{"formula": "atomic Cl adsorbed on Ni/Si-terminated NiSi(111) precovered with 1.9 (EtCp) per nm²", "case": "surface cell area 1.54 nm²", "xc": "rev-vdW-DF2", "minimum bond length from adsorbed-species chlorine to surface silicon [angstrom]": 2.13}